Simulation summary

aqueous conversion of [Ru(C10H12N2O8)(OH)]²⁻ (octahedral, doublet, ligand bound by 2 amine N and 3 carboxyl O) to [Ru(C10H12N2O8)(OH)(H2O)]²⁻ (octahedral, doublet, ligand bound by 2 amine N and 2 carboxyl O), balanced by liquid water; ligand, in any protonation state: ethylenediaminetetraacetate
functional: ωB97M-V/SMD//B3LYP-D4 with no outer waters
remark: not checked against measurements
standard free energy change ΔG° at 25 °C: 18.9 kJ/mol

amorphous In-Zn oxide (In:Zn = 2:1), O atom (bonded to 4 In; 2.78 Å from the defect) at an O vacancy (charge 0; the missing O was bonded to 3 In and 1 Zn; nearest metals In at 1.6 Å, In at 2.1 Å, In at 2.4 Å, Zn at 2.7 Å and In at 3.7 Å)
functional: DFT (r2SCAN)
remark: not checked against measurements; a learned potential made the glass; it may ionize in a larger cell; with the core hole its sign may differ
initial-state contribution to the O 1s binding energy shift from the average over O atoms in the defect-free film: 0.44 eV
initial-state ΔBE(O 1s) vs. the same atom without the defect: -0.21 eV

exit-channel complex of the gas-phase Zr(CH3)Cl3 + Al(CH3)3 → Zr(CH3)2Cl2 + Al(CH3)2Cl ligand exchange, calculated as a singlet
functional: PW6B95-D3(BJ)//ωB97X-D3(BJ)
remark: not checked against measurements
enthalpy relative to the separated reactants at 298 K: -69.2 kJ/mol

trigonal Al3Pt2 (P-3m1), freestanding 0.58-nm-diameter nanowire oriented along the [2-1-10] direction, 7-atom Al4Pt3 repeat unit
functional: PBEsol + non-self-consistent spin-orbit coupling on rescaled r2SCAN geometries
remark: functionals differ widely on its moments
electronic density of states at the Fermi energy, N(EF): 0.741 states/(eV atom)

decomposition of adsorbed MoI4 to adsorbed MoI3 and adsorbed I on silicon-terminated Mo3Si(110) with 8.9 preadsorbed silicon atoms per square nanometer, surface cell area 1.35 nm²
functional: rev-vdW-DF2
Mo-I bond length in the transition state (breaking bond): 3.73 Å
magnitude of the imaginary frequency at the transition state in the rigid-slab approximation: 18 cm^-1
Bader charge on the adsorbate in the transition state (net): -0.68 e
zero-point energy correction to the forward activation energy: 0.00 eV

c(4×4)β reconstruction of clean AlAs(001), reaction Ga(C2H5)3(g) → Ga(C2H5)2* + C2H5* (dissociative adsorption) at the two atoms of one dimer (bare As and bare As), mid-block dimer, 1.28 nm² periodic cell
functional: r2SCAN+rVV10
R(Ga-As) in the transition-state geometry, new bond: 2.50 Å
R(C-As) in the transition-state geometry, new bond: 2.32 Å
transition-state interatomic distance of the Ga–C bond broken in the reaction: 2.43 Å
lower bound on the imaginary frequency of the transition state: 201 cm^-1

alpha-Al2O3(1-102) bearing 4.1 terminal OH/nm² and 4.1 bridging OH/nm², etch step *Al + *OH + HCl(g) → *Al-Cl + H2O(g) (HCl turning OH into H2O), 1.22 nm² surface cell
functional: HSE06-D3(BJ)//r2SCAN+rVV10
calculated band gap of the thin slab before the reaction step, including surface states: 6.15 eV
slab HOMO energy vs. vacuum before the reaction step: -7.38 eV
slab LUMO energy vs. vacuum before the reaction step: -1.23 eV
calculated HOMO–LUMO gap of the thin slab after the step (including surface states, any gaseous product removed): 5.84 eV
E_HOMO − E_vac of the slab (after the step, any gaseous product desorbed): -7.56 eV
E_LUMO of the reacted slab (E_vac = 0, any gas product removed): -1.72 eV

hexagonal AlTi2C (P6_3/mmc), helium trapped by the titanium vacancy
functional: r2SCAN+rVV10 on rescaled r2SCAN geometries
remark: not checked against measurements; the lone vacancy reconstructs, with one Al atom moved from its own site to a site of Ti
common logarithm of the vacancy content per matrix atom that puts half of the He in He–vacancy complexes at 100 °C: -26.0
common logarithm of the vacancy content per matrix atom that puts half of the He in He–vacancy complexes at 400 °C: -14.7
common logarithm of the vacancy content per matrix atom that puts half of the He in He–vacancy complexes at 800 °C: -9.4

monolayer PtSSe on monolayer PtSe2, S-Pt-Se from the bottom, in AbC BcA stacking, site letters run upward, cations lowercase and anions uppercase, layers constrained to equal in-plane lattice constants
functional: HSE06-D3(BJ) on r2SCAN+rVV10 geometries
remark: not checked against measurements; sensitive to the layer spacing, which this method didn't relax
total energy referenced to the AbC AbC stacking order: 89.03 meV per unit cell

cubic Y2O3 (Ia-3), Ge_Y–H_i, charge +1, spin 1/2, on the Y site with 6 O at a mean 2.28 Å, about C1 symmetry, nucleus: O with 1 Ge at 1.85 Å and 3 Y at 2.33 to 2.54 Å, 1.85 Å from the atom with the most spin
functional: r2SCAN on HSE06 geometries
remark: this charge is never the stable one; in a test radical the isotropic part was over 25% off the all-electron value
¹⁷O isotropic hyperfine coupling constant: -71.5 MHz
¹⁷O anisotropic HFCC A_aniso (A∥ = A_iso + 2A_aniso): -20.3 MHz

cubic AlSc (Pm-3m), Hf_Al
functional: PBEsol on r2SCAN geometries
remark: not checked against measurements
Hf impurity formation energy, referenced to bulk Hf and bulk Al: 0.90 eV

ligand redistribution ZrCl4(g) + In(CH3)3(g) → Zr(CH3)Cl3(g) + In(CH3)2Cl(g)
functional: collision-limit rate theory on ωB97M-V//ωB97X-D3(BJ)
remark: not checked against measurements; no saddle was found, and the real rate may be far lower
base-10 logarithm of an upper bound on the probability of reaction per collision (100 °C, high-pressure limit): -2.5
base-10 logarithm of an upper bound on the probability of reaction per collision (200 °C, high-pressure limit): -1.8
base-10 logarithm of an upper bound on the probability of reaction per collision (300 °C, high-pressure limit): -1.4
base-10 logarithm of an upper bound on the probability of reaction per collision (400 °C, high-pressure limit): -1.1

PH2 adsorbed on the Co/Si-terminated CoSi2(110) surface
functional: rev-vdW-DF2
remark: this method missed its lab check
energy of formation from PH3(g) and H2(g): -1.18 eV

amorphous multicomponent oxide with In, Ga and Zn cations in a mole ratio of 2:1:2, O atom (neighbours Ga at 1.88 Å (which has 4 O), Zn at 1.92 Å (3 O), In at 2.06 Å (4 O); 2.83 Å from the defect) at an O vacancy (charge +2; the missing O was bonded to 2 In and 1 Zn; nearest metals In at 2.2 Å, In at 2.3 Å, Zn at 2.5 Å, Zn at 2.9 Å and Ga at 3.5 Å), broadening width 1 eV, energies corrected to reproduce the experimental peak in ZnO
functional: LAK with a full core hole on r2SCAN geometries
remark: such values missed their lab check; a learned potential made the glass
O K-edge onset energy (σ = 0.25 Mb): 532.11 eV
centre of gravity of the oxygen K-edge X-ray absorption spectrum over 528–548 eV: 538.14 eV
O K-edge NEXAFS peak position (1st of 2): 535.6 eV
energy of the 2nd of 2 maxima in the oxygen K-edge X-ray absorption spectrum: 545.7 eV

a single Zr adatom on monolayer h-BN
functional: r2SCAN+rVV10
remark: this method missed its lab check on barriers
adatom migration barrier for hopping in the most favourable direction: 0.222 eV

short-circuited capacitor of tetragonal P4mm PbZr0.5Ti0.5O3(001) with Ni-terminated NiAl(001) electrodes, 16 cation planes thick, ending in (Zr,Ti)O2 below and PbO above, ordered alloy, CsCl-type NiAl strained to fit the film, abrupt single-domain model, polarized toward the top interface, planes counted from the interface that the polarization points away from
functional: r2SCAN+rVV10
remark: not checked against measurements
mean net Bader charge on the cations of cation layer 1: 2.38 e
mean net Bader charge on the cations of cation layer 2: 1.41 e
mean net Bader charge on the cations of cation layer 3: 2.46 e
mean net Bader charge on the cations of cation layer 4: 1.40 e
mean net Bader charge on the cations of cation layer 5: 2.46 e
mean net Bader charge on the cations of cation layer 6: 1.40 e

cubic NiSi2 (Fm-3m), Li diffusion via vacancies, at a Si lattice site with a paired Si vacancy, rich limits bounded by the pure elements or by spontaneously forming vacancies, no competing compounds included
functional: RPBE on r2SCAN geometries
remark: the same calculation in r2SCAN missed its lab check; may not be converged with the cell's size; an upper bound; diffusion in real samples may be far faster
activation energy of diffusion with equilibrium vacancies, Ni-rich: 1.61 eV
activation energy of diffusion with equilibrium vacancies, Si-rich: 2.08 eV

α-cristobalite SiO2(101) surface with 4.9 single silanol groups per nm², O atom (in C6H18N3O3Zr; bonded to H and O; donating an H bond to O) of the adsorbed product of the step O-Zr(NMe2)3* + O3 → O-Zr(NMe2)2(NMeCH2-OOOH)* (earlier: Zr(NMe2)4 binds at O-H and loses NMe2 as HNMe2), at a coverage of 0.61/nm²
functional: HSE06 ΔSCF on r2SCAN+rVV10 geometries
remark: its lab check passed, but had no case like this; the product may have lower forms; less sure, as electrons probably drifted into a level that the hole pulls down
O 1s core ionization energy (relative to the vacuum level of the surface with no adsorbate, calibrated using one experimental peak): 539.48 eV
ΔBE(O 1s) vs. the substrate peak: 1.53 eV

w-AlN(0001) capacitor (Pt(111) electrodes, shorted, V = 0), 8 cation planes thick, fcc Pt strained to fit the film, abrupt single-domain model, with 1/3 N removed and 1/3 O added for each outermost cation at its top interface, polarized away from the top interface
functional: r2SCAN+rVV10
remark: the same calculation in HSE06 missed its lab check; an electrode reconstructed
electron barrier height for polarization directed away from the interface: 3.39 eV
electron injection barrier at the electrode to which the polarization points: 3.51 eV
p-type Schottky barrier with polarisation pointing away from the interface: 1.55 eV
Φp (P pointing toward the interface): 1.42 eV

amorphous In-Ga-Zn oxide (In:Ga:Zn = 2:1:3), Ga atom (bonded to 4 O at 1.78 to 1.92 Å), defect-free, quenched sample 7
functional: HSE06 on r2SCAN geometries
remark: such values missed their lab check; a learned potential made the glass
nuclear quadrupole coupling constant C_Q of ⁷¹Ga: 19.5 MHz

gaseous IrCp(C2Me2)(CO), name: (2-butyne)(carbonyl)(cyclopentadienyl)iridium
functional: G0W0@ωB97X-D3(BJ)//ωB97X-D3(BJ)
remark: not checked against measurements
electron binding energy of occupied level 1, numbered downward from the highest with degenerate levels taken together: 7.4 eV
electron binding energy of occupied level 2, numbered downward from the highest with degenerate levels taken together: 7.6 eV
electron binding energy of occupied level 3, numbered downward from the highest with degenerate levels taken together: 8.1 eV
electron binding energy of occupied level 4, numbered downward from the highest with degenerate levels taken together: 9.1 eV
electron binding energy of occupied level 5, numbered downward from the highest with degenerate levels taken together: 9.4 eV
electron binding energy of occupied level 6, numbered downward from the highest with degenerate levels taken together: 10.5 eV

hexagonal Ti (P6_3/mmc), S_i, lowest-energy site, S coordinated by 6 Ti
functional: DFT (r2SCAN)
S LVM energy (lowest of 3 modes, fixed host): 47 meV
energy quantum of the second-highest of the three localised sulfur vibrations with the host held fixed: 47 meV
highest of the three localised-mode energies of sulfur (frozen host): 52 meV

the aqueous cleavage of the Si-O bond of SiH(GeH3)2-OH (a cluster model of SiGe) by HF2⁻, 3 further explicit waters, etchant at 1 mol/L, associative path
functional: ωB97M-V/C-PCM//B3LYP-D4
remark: this method missed its lab check
relative Gibbs energy of the pre-reactive complex (25 °C, separated reactants as zero): 23.6 kJ/mol
activation free energy from the separated reactants to the first transition state (Si–F bond formation) at 25 °C: 50.2 kJ/mol
ΔGIM relative to the sum of the isolated reactants (adduct intermediate, T = 25 °C): 28.2 kJ/mol
free energy at 25 °C of the transition state TS2 for Si–O cleavage with 2-fold H transfer relative to the reactants at infinite separation: 48.5 kJ/mol
product-complex free energy at 25 °C, referenced to the free reactants: 1.0 kJ/mol

near-interface oxygen vacancy in the a-Al2O3/ZnO(11-20) stack, 0.5 Å from interface 1 in a-Al2O3, coordinated by 2 Al and 1 Zn
functional: TASK
remark: one site in one model; shallow levels aren't counted; a lower structure may be missing
q (E_VBM ≤ EF ≤ E_CBM, ZnO): 2 e